DFT-r2SCAN predicts that AlAgGeS4 [I-4] has a modulus of rigidity of 18.4 GPa, a Young's modulus of 47.9 GPa, a Poisson's ratio of 0.30, a density of 3.50 g/cm³, a bulk modulus (K) of 40.1 GPa and a universal anisotropy index A^U of 1.2.

DFT-r2SCAN predicts that Co4FeMn3 [P4/mmm] has a modulus of rigidity of 117 GPa, a Young's modulus of 296 GPa, a Poisson's ratio of 0.26, a density of 8.25 g/cm³, a bulk modulus (K) of 205 GPa and a universal anisotropy index A^U of 0.22.

DFT-r2SCAN predicts that Au6ScY [Pmm2] has a modulus of rigidity of 34.5 GPa, a Young's modulus of 94.5 GPa, a Poisson's ratio of 0.37, a density of 14.4 g/cm³, a bulk modulus (K) of 120 GPa and a universal anisotropy index A^U of 0.54.

DFT-r2SCAN gives CoGdC2 [Amm2] a modulus of rigidity of 98.1 GPa, a Young's modulus of 248 GPa, a Poisson's ratio of 0.26, a density of 8.15 g/cm³, a bulk modulus (K) of 166 GPa and a universal anisotropy index A^U of 0.44.

r2SCAN+U gives Ni2YSbO6 [R3] a modulus of rigidity of 77.0 GPa, a Young's modulus of 201 GPa, a Poisson's ratio of 0.30, a density of 6.11 g/cm³, a bulk modulus (K) of 169 GPa and a universal anisotropy index A^U of 0.18.

DFT-r2SCAN predicts that AuPd12B4 [Im-3] has a modulus of rigidity of 27.9 GPa, a Young's modulus of 79.2 GPa, a Poisson's ratio of 0.42, a density of 10.7 g/cm³, a bulk modulus (K) of 164 GPa and a universal anisotropy index A^U of 6.0.

DFT-r2SCAN predicts that GaRhTaO6 [P42nm] has a modulus of rigidity of 87.7 GPa, a Young's modulus of 234 GPa, a Poisson's ratio of 0.34, a density of 7.72 g/cm³, a bulk modulus (K) of 237 GPa and a universal anisotropy index A^U of 1.8.

DFT-r2SCAN predicts that Ca2Rh3Si5 [C2/c] has a modulus of rigidity of 66.8 GPa, a Young's modulus of 172 GPa, a Poisson's ratio of 0.29, a density of 5.35 g/cm³, a bulk modulus (K) of 135 GPa and a universal anisotropy index A^U of 0.35.

DFT-r2SCAN predicts that Nb4Sr3O12 [Im-3] has a modulus of rigidity of 105 GPa, a Young's modulus of 265 GPa, a Poisson's ratio of 0.26, a density of 5.37 g/cm³, a bulk modulus (K) of 185 GPa and a universal anisotropy index A^U of 0.25.

r2SCAN+U gives Ca3Mg2FeC6O18 [P-1] a modulus of rigidity of 42.4 GPa, a Young's modulus of 111 GPa, a Poisson's ratio of 0.31, a density of 3.01 g/cm³, a bulk modulus (K) of 94.8 GPa and a universal anisotropy index A^U of 1.6.

r2SCAN+rVV10 predicts that MgAg2P2S6 [C2/c] has a modulus of rigidity of 18.3 GPa, a Young's modulus of 47.7 GPa, a Poisson's ratio of 0.31, a density of 3.60 g/cm³, a bulk modulus (K) of 34.3 GPa and a universal anisotropy index A^U of 3.7.

DFT-r2SCAN gives Pd5RhCa6 [Cmmm] a modulus of rigidity of 18.3 GPa, a Young's modulus of 50.1 GPa, a Poisson's ratio of 0.37, a density of 5.73 g/cm³, a bulk modulus (K) of 63.7 GPa and a universal anisotropy index A^U of 2.1.

r2SCAN+rVV10 predicts that WNb3Se2S6 [Imm2] has a modulus of rigidity of 32.2 GPa, a Young's modulus of 79.8 GPa, a Poisson's ratio of 0.24, a density of 5.67 g/cm³, a bulk modulus (K) of 36.5 GPa and a universal anisotropy index A^U of 5.3.

DFT-r2SCAN predicts that V2WMo [Fm-3m] has a modulus of rigidity of 63.4 GPa, a Young's modulus of 175 GPa, a Poisson's ratio of 0.38, a density of 11 g/cm³, a bulk modulus (K) of 248 GPa and a universal anisotropy index A^U of 1.2.

DFT-r2SCAN predicts that MgGe2O5 [P-1] has a modulus of rigidity of 91.2 GPa, a Young's modulus of 229 GPa, a Poisson's ratio of 0.26, a density of 5.11 g/cm³, a bulk modulus (K) of 145 GPa and a universal anisotropy index A^U of 0.70.

DFT-r2SCAN gives Ca3In2Si4 [C2/m] a modulus of rigidity of 25.8 GPa, a Young's modulus of 66.4 GPa, a Poisson's ratio of 0.29, a density of 3.65 g/cm³, a bulk modulus (K) of 49.0 GPa and a universal anisotropy index A^U of 1.6.